a (11-20)-oriented MgBeZnTe3 surface in P3m1, #156 (10.6 Å slab) was studied in r²SCAN+D3(BJ), where its electron affinity (EA) equals 3.24 eV. HfNb3C2N2 in Cm was studied in PET-MAD-S 1.6 (machine-learned potential), where its G_H equals 175.2 GPa, its Hill Young's modulus E_H equals 429.0 GPa, its ν (Hill average) equals 0.224, its polycrystalline P-wave velocity equals 7.226 km s⁻¹, its transverse sound velocity v_t of the polycrystalline aggregate equals 4.309 km s⁻¹ and its θ_D from elastic constants equals 634.7 K. a (1 1 0)-oriented MgY3Pd2CuAl2 surface in Amm2, #38 (7.5 Å slab) was studied in DFT-r2SCAN, where its work function equals 3.26 eV. Within r²SCAN+SOC, a neutral interstitial argon atom in Y10Ga3Bi3 in P-62m, #189 (calculated in a cell of 32 atoms) is found to have a mean density of states in a window of roughly ±0.4 eV centred on E_F of 0.652 states/eV per atom.